Simulation summary

crystal  symmetry  theory  valence-band separation Ev1 − Ev2 [eV]
PdCr(NH3)4O4  I41/amd  r²SCAN+rVV10  0.00
orthorhombic BaAu2As4  Fddd, #70  r²SCAN+rVV10  0.85
triclinic (C8H14N2)Cl2  P-1, #2  r²SCAN+rVV10  0.23
Tl4RhSbCl12  P4/mmm  r²SCAN+rVV10  0.00
triclinic C17H16O5  P-1, #2  r²SCAN+rVV10  0.17
cubic K3SbTe4  I-43m, #217  r²SCAN+rVV10  0.00
Hf2ON2  C2/m  DFT-r2SCAN  0.16
orthorhombic NdDyS3  Pnma, #62  DFT-r2SCAN  0.00